r²SCAN+rVV10 run on fcc Cu(100) on top of cubic SrO(100) (remark: this method failed a lab check: work of separation) finished: ideal work of separation (W_sep) = 0.921 J/m²
r²SCAN+rVV10 with HSE06 band edges run on P6/mmm SrPd5(10-10) on R-3m KLuS2(10-14) (remark: this method failed a lab check: a barrier's change between two metals on one substrate) finished: electron injection barrier = 1.76 eV, hole injection barrier = 1.53 eV